The reaction O-Al(iBu)2* + NH3 → O-Al(iBu)(NH2)* + isobutane (co-reactant's ligand exchange; following O-H* + Al(iBu)3 → O-Al(iBu)2* + isobutane; the grafted Al is bonded to one O and one OH of the surface) on α-cristobalite SiO2(101) with 4.9 single silanols per nm² (1.63 nm² cell) was studied in r2SCAN+rVV10 (remark: this method missed its lab check on barriers; a barrierless path may exist), where its E(TS) − E(adsorbed reactants) equals 0.88 eV, its TS energy relative to isolated reactants equals -0.29 eV and its Ea,rev (from adsorbed products) equals 0.49 eV.